Simulation summary

BN (F-43m), Si on B's site next to Si on B's site, charge +1, spin 1/2, about C2v symmetry, nucleus: B with 4 N at 1.53 to 1.58 Å, 2.55 Å from the atom with the most spin, mean of 2 alike | DD-PBE0 on HSE06 geometries | a<sub>iso</sub>(¹¹B): 7.98 MHz | ¹¹B anisotropic hyperfine constant b (A∥ = a + 2b): 1.52 MHz | boron-11 quadrupole coupling constant (QCC): -0.51 MHz | N↑ − N↓ in the atom's Voronoi cell: 0.036 electrons